First-principles data

formula & system & theory & remark & result \\
\hline
amorphous In-Zn mixed oxide with a molar In-to-Zn ratio of 1:2 & O atom (neighbours Zn at 2.00 Å (which has 3 O), Zn at 2.02 Å (4 O), In at 2.11 Å (4 O), In at 2.31 Å (6 O); 2.66 Å from the defect) at an O vacancy (charge 0; the missing O was bonded to 2 In and 2 Zn; nearest metals In at 1.8 Å, Zn at 1.8 Å, Zn at 2.5 Å, In at 2.7 Å and Zn at 3.1 Å), broadened by 1 eV, energy scale aligned to the experimental peak of ZnO & r2SCAN with half a core hole & not checked against measurements; a learned potential made the glass & peak cross-section of the O K-edge absorption (1st of 2 peaks) 1.15 Mb; peak cross-section of the O K-edge absorption (2nd of 2 peaks) 0.48 Mb \\
amorphous Ga-Zn mixed oxide with a molar Ga-to-Zn ratio of 1:1 & O atom (neighbours Ga at 1.86 Å (which has 4 O), Ga at 1.87 Å (4 O), Zn at 1.96 Å (4 O)), defect-free quenched configuration #1, spectral broadening 1 eV, measured ZnO peak used as the energy calibration standard & r2SCAN with a full core hole & not checked against measurements; a learned potential made the glass & peak cross-section of the O K-edge absorption (1st of 2 peaks) 1.28 Mb; peak cross-section of the O K-edge absorption (2nd of 2 peaks) 0.75 Mb \\
amorphous In-Ga-Zn oxide (In:Ga:Zn = 4:1:1) & O atom (neighbours In at 2.06 Å (which has 5 O), Zn at 2.13 Å (5 O), In at 2.15 Å (6 O), In at 2.29 Å (7 O)), defect-free, quenched sample 7, 1 eV broadening, energy scale calibrated to ZnO's measured peak & r2SCAN with half a core hole & not checked against measurements; a learned potential made the glass & peak cross-section of the O K-edge absorption (1st of 2 peaks) 1.19 Mb; peak cross-section of the O K-edge absorption (2nd of 2 peaks) 0.98 Mb \\
amorphous InGaZnO4 of low density (4.75 g/cm³) & O atom (neighbours Zn at 1.96 Å (which has 4 O), In at 2.17 Å (5 O), In at 2.18 Å (6 O), In at 2.27 Å (5 O)), defect-free, quenched sample 8, 1 eV broadening, energy scale calibrated to ZnO's measured peak & r2SCAN with half a core hole & not checked against measurements; a learned potential made the glass & peak cross-section of the O K-edge absorption (1st of 3 peaks) 1.04 Mb; peak cross-section of the O K-edge absorption (2nd of 3 peaks) 0.84 Mb; peak cross-section of the O K-edge absorption (3rd of 3 peaks) 0.96 Mb \\
amorphous In-Ga oxide (In:Ga = 1:2) & O atom (neighbours Ga at 1.78 Å (which has 4 O), In at 2.12 Å (6 O), In at 2.22 Å (6 O)), defect-free, quenched sample 8, 1 eV broadening, energy scale calibrated to ZnO's measured peak & r2SCAN with a full core hole & not checked against measurements; a learned potential made the glass & peak cross-section of the O K-edge absorption (1st of 3 peaks) 0.95 Mb; peak cross-section of the O K-edge absorption (2nd of 3 peaks) 0.73 Mb; peak cross-section of the O K-edge absorption (3rd of 3 peaks) 0.35 Mb \\
amorphous In-Ga-Zn-O (In:Ga:Zn = 1:4:1) & mean spectrum of 8 random O atoms, defect-free quenched configuration #4, spectral broadening 1 eV, measured ZnO peak used as the energy calibration standard & r2SCAN with half a core hole & not checked against measurements; a learned potential made the glass & peak cross-section of the O K-edge absorption (1st of 2 peaks) 0.97 Mb; peak cross-section of the O K-edge absorption (2nd of 2 peaks) 0.95 Mb \\
amorphous In-Ga-Zn-O (In:Ga:Zn = 3:2:1) & O atom (neighbours Ga at 1.85 Å (which has 4 O), In at 2.16 Å (6 O), Ga at 2.19 Å (5 O), In at 2.42 Å (6 O)), defect-free quenched configuration #6, spectral broadening 1 eV, measured ZnO peak used as the energy calibration standard & r2SCAN with a full core hole & not checked against measurements; a learned potential made the glass & peak cross-section of the O K-edge absorption (1st of 2 peaks) 1.20 Mb; peak cross-section of the O K-edge absorption (2nd of 2 peaks) 0.74 Mb \\
amorphous Ga-Zn mixed oxide with a molar Ga-to-Zn ratio of 1:5 & O atom (neighbours Zn at 1.97 Å (which has 3 O), Zn at 1.98 Å (4 O), Zn at 1.98 Å (3 O), Zn at 1.98 Å (4 O); 2.65 Å from the defect) at an O vacancy (charge 0; the missing O was bonded to 4 Zn; nearest metals Zn at 1.5 Å, Zn at 1.8 Å, Zn at 1.9 Å, Zn at 2.5 Å and Zn at 3.3 Å), broadened by 1 eV, energy scale aligned to the experimental peak of ZnO & r2SCAN with a full core hole & not checked against measurements; a learned potential made the glass & peak cross-section of the O K-edge absorption (1st of 3 peaks) 0.90 Mb; peak cross-section of the O K-edge absorption (2nd of 3 peaks) 0.99 Mb; peak cross-section of the O K-edge absorption (3rd of 3 peaks) 0.53 Mb \\
amorphous Ga-Zn mixed oxide with a molar Ga-to-Zn ratio of 1:2 & O atom (of a hydroxyl; neighbours Ga at 1.87 Å (which has 4 O), Zn at 2.08 Å (4 O), Zn at 2.20 Å (4 O); H at 0.974 Å; 0.97 Å from the defect) at interstitial H (charge +1; as a hydroxyl; nearest metals Zn at 2.5 Å, Ga at 2.5 Å, Zn at 2.6 Å, Zn at 2.9 Å and Zn at 3.1 Å), broadened by 1 eV, energy scale aligned to the experimental peak of ZnO & r2SCAN with half a core hole & not checked against measurements; a learned potential made the glass & peak cross-section of the O K-edge absorption (the only peak) 1.53 Mb \\
amorphous In-Ga-Zn-O (In:Ga:Zn = 2:2:1) & O atom (neighbours Zn at 2.05 Å (which has 4 O), In at 2.14 Å (6 O), In at 2.15 Å (5 O), In at 2.18 Å (6 O)), defect-free quenched configuration #8, spectral broadening 1 eV, measured ZnO peak used as the energy calibration standard & r2SCAN with half a core hole & not checked against measurements; a learned potential made the glass & peak cross-section of the O K-edge absorption (1st of 2 peaks) 0.98 Mb; peak cross-section of the O K-edge absorption (2nd of 2 peaks) 1.28 Mb \\
amorphous In2O3 & O atom (neighbours In at 2.08 Å (which has 5 O), In at 2.12 Å (3 O), In at 2.15 Å (6 O); 2.79 Å from the defect) at an O vacancy (charge 0; the missing O was bonded to 3 In; nearest metals In at 1.8 Å, In at 2.0 Å, In at 2.6 Å, In at 3.5 Å and In at 3.8 Å), 1 eV broadening, energy scale calibrated to ZnO's measured peak & r2SCAN with a full core hole & not checked against measurements; a learned potential made the glass; the structure isn't a minimum in HSE06 & peak cross-section of the O K-edge absorption (1st of 2 peaks) 0.81 Mb; peak cross-section of the O K-edge absorption (2nd of 2 peaks) 0.69 Mb \\
amorphous In-Ga-Zn-O (In:Ga:Zn = 1:3:2) & O atom (neighbours Ga at 1.84 Å (which has 4 O), Ga at 1.84 Å (4 O), Zn at 1.99 Å (4 O)), defect-free quenched configuration #8, spectral broadening 1 eV, measured ZnO peak used as the energy calibration standard & LAK with a full core hole on r2SCAN geometries & not checked against measurements; a learned potential made the glass & peak cross-section of the O K-edge absorption (1st of 3 peaks) 1.05 Mb; peak cross-section of the O K-edge absorption (2nd of 3 peaks) 0.95 Mb; peak cross-section of the O K-edge absorption (3rd of 3 peaks) 0.36 Mb \\
amorphous In-Zn oxide (In:Zn = 1:1) & O atom (neighbours Zn at 1.93 Å (which has 4 O), Zn at 1.95 Å (4 O), Zn at 2.17 Å (4 O), In at 2.20 Å (5 O); 2.61 Å from the defect) at an O vacancy (charge +2; the missing O was bonded to 1 In and 3 Zn; nearest metals In at 1.9 Å, Zn at 2.2 Å, Zn at 2.6 Å, Zn at 3.0 Å and Zn at 3.3 Å), 1 eV broadening, energy scale calibrated to ZnO's measured peak & r2SCAN with half a core hole & not checked against measurements; a learned potential made the glass; includes a lasting rearrangement of the glass & peak cross-section of the O K-edge absorption (1st of 4 peaks) 1.31 Mb; peak cross-section of the O K-edge absorption (2nd of 4 peaks) 0.98 Mb; peak cross-section of the O K-edge absorption (3rd of 4 peaks) 0.48 Mb; peak cross-section of the O K-edge absorption (4th of 4 peaks) 0.54 Mb \\
amorphous In-Ga mixed oxide with a molar In-to-Ga ratio of 1:1 & O atom (neighbours Ga at 1.84 Å (which has 4 O), Ga at 1.85 Å (4 O), In at 2.20 Å (6 O)), defect-free quenched configuration #6, spectral broadening 1 eV, measured ZnO peak used as the energy calibration standard & r2SCAN with half a core hole & not checked against measurements; a learned potential made the glass & peak cross-section of the O K-edge absorption (1st of 2 peaks) 0.87 Mb; peak cross-section of the O K-edge absorption (2nd of 2 peaks) 1.25 Mb \\
am-Ga$_{2}$O$_{3}$ & O atom (neighbours Ga at 1.82 Å (which has 4 O), Ga at 1.91 Å (4 O), Ga at 2.00 Å (5 O)), defect-free quenched configuration #5, spectral broadening 1 eV, measured ZnO peak used as the energy calibration standard & r2SCAN with half a core hole & not checked against measurements; a learned potential made the glass & peak cross-section of the O K-edge absorption (1st of 3 peaks) 1.07 Mb; peak cross-section of the O K-edge absorption (2nd of 3 peaks) 1.10 Mb; peak cross-section of the O K-edge absorption (3rd of 3 peaks) 0.82 Mb \\
amorphous Ga-Zn oxide (Ga:Zn = 2:1) & O atom (neighbours Ga at 1.81 Å (which has 4 O), Ga at 1.84 Å (4 O), Ga at 1.90 Å (5 O)), defect-free, quenched sample 1, 1 eV broadening, energy scale calibrated to ZnO's measured peak & LAK with a full core hole on r2SCAN geometries & not checked against measurements; a learned potential made the glass & peak cross-section of the O K-edge absorption (1st of 3 peaks) 1.16 Mb; peak cross-section of the O K-edge absorption (2nd of 3 peaks) 1.08 Mb; peak cross-section of the O K-edge absorption (3rd of 3 peaks) 0.38 Mb \\
amorphous In-Ga-Zn-O (In:Ga:Zn = 1:1:2) & O atom (of a hydroxyl; neighbours Ga at 2.07 Å (which has 5 O), In at 2.12 Å (4 O); H at 0.979 Å; 0.98 Å from the defect) at interstitial H (charge +1; as a hydroxyl; nearest metals Ga at 2.5 Å, In at 2.6 Å, In at 2.7 Å, Ga at 2.9 Å and Zn at 3.0 Å), broadened by 1 eV, energy scale aligned to the experimental peak of ZnO & r2SCAN with half a core hole & not checked against measurements; a learned potential made the glass & peak cross-section of the O K-edge absorption (1st of 2 peaks) 1.06 Mb; peak cross-section of the O K-edge absorption (2nd of 2 peaks) 1.20 Mb \\
amorphous In-Zn mixed oxide with a molar In-to-Zn ratio of 1:5 & O atom (of a hydroxyl; neighbours Zn at 2.04 Å (which has 4 O), Zn at 2.05 Å (4 O), In at 2.14 Å (5 O); H at 0.979 Å; 0.98 Å from the defect) at interstitial H (charge +1; as a hydroxyl; nearest metals In at 2.5 Å, Zn at 2.5 Å, Zn at 2.6 Å, Zn at 2.8 Å and Zn at 2.8 Å), broadened by 1 eV, energy scale aligned to the experimental peak of ZnO & LAK with a full core hole on r2SCAN geometries & not checked against measurements; a learned potential made the glass; includes a lasting rearrangement of the glass & peak cross-section of the O K-edge absorption (1st of 2 peaks) 0.97 Mb; peak cross-section of the O K-edge absorption (2nd of 2 peaks) 1.64 Mb \\
amorphous In-Zn mixed oxide with a molar In-to-Zn ratio of 5:1 & O atom (neighbours In at 2.10 Å (which has 5 O), In at 2.14 Å (5 O), In at 2.20 Å (5 O), In at 2.55 Å (7 O)), defect-free quenched configuration #3, spectral broadening 1 eV, measured ZnO peak used as the energy calibration standard & r2SCAN with half a core hole & not checked against measurements; a learned potential made the glass & peak cross-section of the O K-edge absorption (1st of 2 peaks) 1.20 Mb; peak cross-section of the O K-edge absorption (2nd of 2 peaks) 1.09 Mb \\
amorphous In-Ga-Zn-O (In:Ga:Zn = 2:1:3) & O atom (neighbours Zn at 1.94 Å (which has 4 O), Ga at 2.01 Å (5 O), Zn at 2.12 Å (4 O), In at 2.33 Å (6 O); 3.14 Å from the defect) at an O vacancy (charge +2; the missing O was bonded to 2 Ga and 2 Zn; nearest metals Ga at 1.9 Å, Zn at 2.4 Å, Ga at 2.4 Å, Zn at 2.5 Å and Zn at 3.6 Å), broadened by 1 eV, energy scale aligned to the experimental peak of ZnO & r2SCAN with a full core hole & not checked against measurements; a learned potential made the glass; includes a lasting rearrangement of the glass & peak cross-section of the O K-edge absorption (1st of 3 peaks) 1.34 Mb; peak cross-section of the O K-edge absorption (2nd of 3 peaks) 0.73 Mb; peak cross-section of the O K-edge absorption (3rd of 3 peaks) 0.43 Mb \\
amorphous In-Ga-Zn-O (In:Ga:Zn = 10:1:1) & O atom (neighbours In at 2.02 Å (which has 5 O), In at 2.08 Å (5 O), In at 2.12 Å (6 O)), defect-free quenched configuration #7, spectral broadening 1 eV, measured ZnO peak used as the energy calibration standard & LAK with a full core hole on r2SCAN geometries & not checked against measurements; a learned potential made the glass & peak cross-section of the O K-edge absorption (1st of 2 peaks) 0.78 Mb; peak cross-section of the O K-edge absorption (2nd of 2 peaks) 0.89 Mb \\
amorphous In-Ga-Zn oxide (In:Ga:Zn = 2:1:1) & O atom (neighbours Ga at 1.85 Å (which has 3 O), Zn at 1.93 Å (5 O), In at 2.07 Å (5 O); 2.33 Å from the defect) at an O vacancy (charge 0; the missing O was bonded to 1 In and 2 Ga; nearest metals Ga at 1.1 Å, Ga at 1.7 Å, In at 2.6 Å, In at 3.0 Å and Zn at 3.3 Å), 1 eV broadening, energy scale calibrated to ZnO's measured peak & r2SCAN with a full core hole & not checked against measurements; a learned potential made the glass & peak cross-section of the O K-edge absorption (1st of 5 peaks) 0.47 Mb; peak cross-section of the O K-edge absorption (2nd of 5 peaks) 0.95 Mb; peak cross-section of the O K-edge absorption (3rd of 5 peaks) 0.74 Mb; peak cross-section of the O K-edge absorption (4th of 5 peaks) 0.82 Mb; peak cross-section of the O K-edge absorption (5th of 5 peaks) 0.46 Mb \\
amorphous In-Ga-Zn-O (In:Ga:Zn = 3:1:1) & O atom (neighbours Ga at 1.87 Å (which has 4 O), In at 2.09 Å (5 O), In at 2.16 Å (5 O)), defect-free quenched configuration #6, spectral broadening 1 eV, measured ZnO peak used as the energy calibration standard & r2SCAN with half a core hole & not checked against measurements; a learned potential made the glass & peak cross-section of the O K-edge absorption (1st of 4 peaks) 0.93 Mb; peak cross-section of the O K-edge absorption (2nd of 4 peaks) 1.07 Mb; peak cross-section of the O K-edge absorption (3rd of 4 peaks) 0.59 Mb; peak cross-section of the O K-edge absorption (4th of 4 peaks) 0.50 Mb \\
amorphous In-Ga-Zn-O (In:Ga:Zn = 5:1:6) & O atom (of a hydroxyl; neighbours In at 2.19 Å (which has 5 O), In at 2.19 Å (6 O), In at 2.25 Å (5 O); H at 0.969 Å; 0.97 Å from the defect) at interstitial H (charge +1; as a hydroxyl; nearest metals In at 2.5 Å, In at 2.6 Å, In at 2.7 Å, Ga at 2.7 Å and Zn at 3.0 Å), broadened by 1 eV, energy scale aligned to the experimental peak of ZnO & r2SCAN with a full core hole & not checked against measurements; a learned potential made the glass & peak cross-section of the O K-edge absorption (1st of 3 peaks) 1.73 Mb; peak cross-section of the O K-edge absorption (2nd of 3 peaks) 0.92 Mb; peak cross-section of the O K-edge absorption (3rd of 3 peaks) 0.78 Mb \\
amorphous In-Ga mixed oxide with a molar In-to-Ga ratio of 1:5 & O atom (neighbours Ga at 1.88 Å (which has 4 O), Ga at 1.90 Å (5 O), Ga at 1.91 Å (5 O)), defect-free quenched configuration #8, spectral broadening 1 eV, measured ZnO peak used as the energy calibration standard & LAK with a full core hole on r2SCAN geometries & not checked against measurements; a learned potential made the glass & peak cross-section of the O K-edge absorption (1st of 3 peaks) 1.49 Mb; peak cross-section of the O K-edge absorption (2nd of 3 peaks) 0.75 Mb; peak cross-section of the O K-edge absorption (3rd of 3 peaks) 0.54 Mb \\
amorphous In-Ga oxide (In:Ga = 3:1) & O atom (neighbours Ga at 1.87 Å (which has 4 O), In at 2.19 Å (6 O), In at 2.33 Å (6 O), In at 2.46 Å (7 O)), defect-free, quenched sample 7, 1 eV broadening, energy scale calibrated to ZnO's measured peak & r2SCAN with half a core hole & not checked against measurements; a learned potential made the glass & peak cross-section of the O K-edge absorption (1st of 3 peaks) 1.32 Mb; peak cross-section of the O K-edge absorption (2nd of 3 peaks) 1.27 Mb; peak cross-section of the O K-edge absorption (3rd of 3 peaks) 0.45 Mb \\
amorphous In-Ga mixed oxide with a molar In-to-Ga ratio of 2:1 & O atom (neighbours Ga at 1.85 Å (which has 4 O), In at 2.22 Å (6 O), In at 2.33 Å (6 O), In at 2.38 Å (6 O)), defect-free quenched configuration #7, spectral broadening 1 eV, measured ZnO peak used as the energy calibration standard & r2SCAN with a full core hole & not checked against measurements; a learned potential made the glass & peak cross-section of the O K-edge absorption (1st of 2 peaks) 1.37 Mb; peak cross-section of the O K-edge absorption (2nd of 2 peaks) 0.73 Mb \\
amorphous In-Ga-Zn-O (In:Ga:Zn = 3:1:2) & O atom (neighbours Zn at 1.94 Å (which has 4 O), In at 2.16 Å (6 O), In at 2.33 Å (6 O), In at 2.34 Å (5 O)), defect-free quenched configuration #7, spectral broadening 1 eV, measured ZnO peak used as the energy calibration standard & r2SCAN with half a core hole & not checked against measurements; a learned potential made the glass & peak cross-section of the O K-edge absorption (1st of 2 peaks) 1.01 Mb; peak cross-section of the O K-edge absorption (2nd of 2 peaks) 1.04 Mb \\